MS0 predicts that neutral Zn on the Sc site (ZnSc) in Zn4ScLa [F-43m] (24-atom cell) has a mean density of states in a window of roughly ±0.4 eV centred on E_F of 0.587 states/eV per atom. r2SCAN+SOC predicts that Pt3Rh [Fmmm] has a mean density of states in a window of roughly ±0.4 eV centred on E_F of 1.458 states/eV per atom. HSE12 predicts that Zr4HfN4 [I4/m] has a mean density of states in a window of roughly ±0.4 eV centred on E_F of 0.318 states/eV per atom. HSEsol gives IrTaSi [Pnma] a mean density of states in a window of roughly ±0.4 eV centred on E_F of 0.172 states/eV per atom.